Computed values

We ran LDA on a (10-10)-oriented film of intermetallic Sr2Zn6Ga3 (about 13 Å thick (on the ordered crystal's own axes), with Al for the outermost Ga) and found that its work function is 3.03 eV.

When intermetallic Ta3Ti3In2 (space group I4mm) is calculated with optB88-vdW, the density of states within about 0.4 eV of the Fermi level is 1.033 states/eV per atom.

When the (010) surface of Sc6IrCo5 (space group Cmmm) (6.6 Å film) is calculated with SevenNet-0 (machine-learned potential), the surface energy is 1.68 J/m².

When a neutral Mg vacancy defect (VMg) in ordered CaMg1.5Zn0.5 (space group R-3m) (24-atom cell) is calculated with r2SCAN, the mean outward shift of the defect site's first shell of neighbours is -0.011 Å and the largest shift of a host atom is 0.107 Å.

When Au4GeSb3 (space group Pm-3m) is calculated with HSE03, the density of states within about 0.4 eV of the Fermi level is 0.397 states/eV per atom.

When an intermetallic YSc4Ir5(110) slab (space group P4/mmm) (9.1 Å film) is calculated with r2SCAN, the surface energy is 1.98 J/m².

When P substituting for O (site 2 of 3) in GeS2O8 (space group C2/m) (1 in 24) is calculated with r²SCAN+D3(BJ)-ATM (remark: doubtful: it includes the strain energy of another functional's geometry), the substitution energy is 4.76 eV.

We ran PBEsol on an intermetallic MgScAu2(110) slab (space group Fm-3m) (9.3 Å film) and found that its density of states within about 0.2 eV of the Fermi level is 0.604 states/eV per atom.